DFT results

Ni3SiH (Pm-3m), (110) surface, no spin
functional: r²SCAN
γ_surf: 1.71 J/m2

tetragonal MoMnFe(113) surface (P4_122, #91)
functional: r²SCAN
γ_surf: 2.47 J/m2

GaTi4SbO12 (Fdd2), (310) surface
functional: r²SCAN
γ_surf: 0.87 J/m2

triclinic CrIr2MoO10(011) surface (P1, #1)
functional: r²SCAN
γ_surf: 0.95 J/m2

cubic Sc4C3(100) surface (I-43d, #220)
functional: r²SCAN
remark: may be polar
γ_surf: 2.13 J/m2

BiSbCl8 (P21/c), (001) surface
functional: r²SCAN+rVV10
γ_surf: 0.09 J/m2

tetragonal MnPt2(001) surface (I4/mmm, #139)
functional: r²SCAN
γ_surf: 1.55 J/m2

hexagonal Sc2Be3C3(0001) surface (P6_3/mmc, #194)
functional: r²SCAN+rVV10
γ_surf: 2.01 J/m2